According to PBEsol+DMFT, half-Heusler TiNiGe (F-43m) has a largest persistent d-electron local moment in the paramagnet of 0.015 μ_B and a maximum equal-time d-shell moment of 1.606 μ_B. According to PBEsol+DMFT, tetragonal AgCo2Y (P4/mmm) (keeping the ScCo2Ag lattice) has a largest persistent d-electron local moment in the paramagnet of 0.572 μ_B, a maximum equal-time d-shell moment of 1.445 μ_B and a quasiparticle mass renormalization of 2.000.